Within DFT (r2SCAN), Nb₃MoMn₈ in P1 is found to have a mean Bader atomic volume of niobium of 15.9 Å^3, a mean Bader atomic volume of molybdenum of 17.9 Å^3 and a mean Bader atomic volume of manganese of 13.4 Å^3.
BaRh₂SnSb in P4/nmm was studied in DFT (r2SCAN), where its mean Bader atomic volume of barium equals 24.8 Å^3, its mean Bader atomic volume of rhodium equals 22.5 Å^3, its mean Bader atomic volume of tin equals 22.1 Å^3 and its mean Bader atomic volume of antimony equals 24.2 Å^3.
Within DFT (r2SCAN), HfCr₃Pt₁₂ in P4/mmm is found to have a mean Bader atomic volume of hafnium of 11.1 Å^3, a mean Bader atomic volume of chromium of 9.6 Å^3 and a mean Bader atomic volume of platinum of 16.9 Å^3.
La₉In₄ in I4/m was studied in DFT (r2SCAN), where its mean Bader atomic volume of lanthanum equals 31.2 Å^3 and its mean Bader atomic volume of indium equals 40.4 Å^3.
Within DFT (r2SCAN), Mg₇Zn₂Ga₂ in C2/m is found to have a mean Bader atomic volume of magnesium of 9.3 Å^3, a mean Bader atomic volume of zinc of 40.8 Å^3 and a mean Bader atomic volume of gallium of 33.9 Å^3.
Within DFT (r2SCAN), Ca2GaSi2 in C2/m is found to have a mean Bader atomic volume of calcium of 14.7 Å^3, a mean Bader atomic volume of gallium of 24.5 Å^3 and a mean Bader atomic volume of silicon of 29.0 Å^3.
La₃SbI₃ in I4₁32 was studied in r²SCAN+rVV10, where its mean Bader atomic volume of lanthanum equals 25.8 Å^3, its mean Bader atomic volume of antimony equals 43.1 Å^3 and its mean Bader atomic volume of iodine equals 47.7 Å^3.
Within r²SCAN+rVV10, Rb₃Tl₃BaI₈ in R-3m is found to have a mean Bader atomic volume of rubidium of 30.5 Å^3, a mean Bader atomic volume of thallium of 34.5 Å^3, a mean Bader atomic volume of barium of 29.4 Å^3 and a mean Bader atomic volume of iodine of 57.8 Å^3.